compound; system; method; remark; result
CoCp2 adsorbed on bare Cu(111); intact molecule, surface coverage 1.14 nm^-2; r2SCAN+rVV10; -; "net QTAIM charge of the adsorbate 0.29 e; adsorption-induced work function change -2.01 eV; absolute Hirshfeld spin moment of the adsorbate 0.50 Bohr magnetons"
SiMe3(NMe2) adsorbed on bare β-Mo2N(001); intact molecule, surface coverage 0.69 nm^-2; r2SCAN+rVV10; the surface is metastable, as it has a lower form; "net QTAIM charge of the adsorbate -0.07 e; adsorption-induced work function change -0.88 eV"
atomic Ir adsorbed on Ir(111) precovered with 5.8 O per nm²; 1.03 nm² cell; rev-vdW-DF2; -; "net atoms-in-molecules (AIM) charge of the adsorbate 0.87 e; work function change upon adsorption, ΔΦ -0.29 eV; highest harmonic wavenumber of the adsorbate 258 cm-1"
O2 adsorbed on a free monolayer of h-BN; coverage 0.74 per nm², intact; r2SCAN+rVV10; -; "net QTAIM charge of the adsorbate -0.01 e; vacuum energy level shift on adsorption 0.00 eV; absolute Hirshfeld spin moment of the adsorbate 1.98 Bohr magnetons"
Ti(N(CH3)2)2(NH2)Cl adsorbed on N/Ti-terminated TiN(100); -; rev-vdW-DF2; -; "net atoms-in-molecules (AIM) charge of the adsorbate -0.70 e; ΔΦ_ads at an area of 1.07 nm² per adsorbate 0.00 eV; highest harmonic wavenumber of the adsorbate 3470 cm-1"
BC adspecies on the Si termination of TaSi2(10-12); -; rev-vdW-DF2; -; "net atoms-in-molecules (AIM) charge of the adsorbate -2.02 e; ΔΦ_ads at an area of 1.53 nm² per adsorbate 0.03 eV; highest harmonic wavenumber of the adsorbate 1070 cm-1"
cyclo[CCHCHCHCHCH] adsorbed on Mo(321) precovered with 7.2 C per nm²; cell cross-section 1.11 nm^2; rev-vdW-DF2; "the surface itself rearranges; the layer rearranges into a higher form than its reference, and a lower one may exist"; "net atoms-in-molecules (AIM) charge of the adsorbate -1.31 e; work function change upon adsorption, ΔΦ -0.54 eV; highest harmonic wavenumber of the adsorbate 3079 cm-1"
CH3Cl/α-cristobalite SiO2(101), single-silanol density 4.9 nm⁻²; intact molecule, surface coverage 0.61 nm^-2; r2SCAN+rVV10; -; "net QTAIM charge of the adsorbate 0.03 e; vacuum energy level shift on adsorption -0.08 eV"
SiCl3 on Si-terminated tetragonal MoSi2(112) with 12.1 preadsorbed O atoms per nm²; cell cross-section 1.24 nm^2; rev-vdW-DF2; "the surface itself rearranges; the layer rearranges into a lower form than its reference; may include a further rebuilding of the surface"; "net atoms-in-molecules (AIM) charge of the adsorbate -0.21 e; work function change upon adsorption, ΔΦ -0.03 eV; highest harmonic wavenumber of the adsorbate 569 cm-1"
CH2NH2 on N-terminated ε-TaN(10-11); -; rev-vdW-DF2; -; "net atoms-in-molecules (AIM) charge of the adsorbate -0.37 e; ΔΦ_ads at an area of 1.12 nm² per adsorbate -0.76 eV; highest harmonic wavenumber of the adsorbate 3453 cm-1"
Co(CO)(NO) adsorbed on Co/Si-terminated CoSi(100) precovered with 15.4 Si per nm²; 1.17 nm² cell; rev-vdW-DF2; "the surface itself rearranges; the layer rearranges into a higher form than its reference, and a lower one may exist"; "net atoms-in-molecules (AIM) charge of the adsorbate -1.91 e; work function change upon adsorption, ΔΦ 0.32 eV; highest harmonic wavenumber of the adsorbate 1957 cm-1"
CoCp(CO)2 adsorbed on Si(111), with one H on each top Si atom; intact molecule, surface coverage 0.87 nm^-2; r2SCAN+rVV10; -; "net QTAIM charge of the adsorbate -0.01 e; vacuum energy level shift on adsorption -0.41 eV"